First-principles data

Within HSE06 (partly with r2SCAN force constants) + T-matrix and Boltzmann transport, a vacancy on O's site in GaInZnO4 [R3m] (ordered model, (1 Ga + 3 In)-coordinated O site, neutral, 1e20 defects/cm³, 300 K, relaxation-time approximation) (remark: the same calculation in r2SCAN missed its lab check; the real, disordered material conducts heat much less well; a lower structure may have been missed; this charge state may not be the stable one) is found to have a Λph at 50% cumulative κph of 180 nm.